With MACE-MPA-0 (machine-learned potential), we obtain for intermetallic Cu₃Ir₄Sn₂ (No. 164) a minimum optical phonon frequency ω_min at the Γ point (imaginary modes negative) of 47.28 cm^-1.
Calculations on K₂LiNaS₄Zn₂ (No. 21) with TASK yield an electron effective mass of 0.38 mₑ.